Simulation summary

a single Zn adatom on bare InAs(110) by r²SCAN+rVV10 → adatom–As bond length (shortest) at the most stable site 2.54 Å, Δz from the clean surface's topmost atom, at the most stable binding site 0.65 Å, Bader charge in the most favourable adsorption site 0.21 e, adatom local spin magnetic moment, magnitude, by Hirshfeld analysis at the energetically most favourable site 0.00 Bohr magnetons